Simulation summary

According to r2SCAN, tetragonal PdRhFe [P4/nmm, #129] has an average DOS within approximately ±0.2 eV of the Fermi level of 0.942 states/eV per atom, a spin polarisation near the Fermi level of -15.53 % and a largest on-site spin moment of 3.183 μ_B.